Computed values

| formula | system | theory | remark | result |
|---|---|---|---|---|
| pristine Co(0001) | surface Co atom (bonded to 9 Co, and to C of the adsorbate; level with the adsorbate-free surface's top heavy atom) beside intact adsorbed benzotriazole, adsorbed at an areal density of 1.19/nm² | PBEsol ΔSCF on r²SCAN+rVV10 geometries | its lab check passed, but had no case like this; about the mean of a spin-split line | ΔBE(Co 2p3/2) vs. the substrate peak -0.19 eV |
| clean Si-Co-Si trilayer-terminated CoSi2(111) | surface Co atom (bonded to 7 Si, and to Ru of the adsorbate; 0.7 Å below the adsorbate-free surface's top heavy atom) beside intact adsorbed RuO4, adsorbed at an areal density of 0.91/nm² | RPBE ΔSCF on r²SCAN+rVV10 geometries | its lab check passed, but had no case like this; partly dissociated, with a bond stretched by over 18%; may be in another magnetic state; at best metastable, as a reacted form is lower; a bond of the surface opens | ΔBE(Co 2p3/2) vs. the substrate peak -0.22 eV |
| β-Si3N4 (0001) surface without adsorbates | Co atom (bonded to 4 C and Co) of intact adsorbed dicobalt hexacarbonyl tert-butylacetylene, adsorbed at an areal density of 0.67/nm² | PBEsol ΔSCF on r²SCAN+rVV10 geometries | not checked against measurements; the surface is metastable, as it has a lower form; partly dissociated, with a bond stretched by over 18%; at best metastable, as a reacted form is lower; a bond of the surface opens; less sure for a transition metal in a compound | core-level Co 2p3/2 binding-energy shift (relative to Co bonded to 5 C and Co in gaseous CCTBA) -0.89 eV |
| pristine Al(111) | Co atom (bonded to 4 C, and to 3 Al of the surface) of intact adsorbed CoCp(CO)2, adsorbed at an areal density of 0.91/nm² | PBEsol ΔSCF on r²SCAN+rVV10 geometries | not checked against measurements; partly dissociated, with a bond stretched by over 18%; less sure for a transition metal in a compound | core-level Co 2p3/2 binding-energy shift (relative to Co bonded to 7 C in gaseous CoCp(CO)2, after adding the adsorbate-free surface's work function) -2.97 eV |